Simulation summary

| Formula | Symmetry | Theory | Remark | Energy relative to the composition-weighted average of CuSbSeTe and CuSbSTe in their R-3m forms [meV atom⁻¹] |
|---|---|---|---|---|
| Cu2Sb2SeSTe2 | P2/m | HSE06+D3(BJ) | doubtful: it includes the strain energy of another functional's geometry | 0.728 |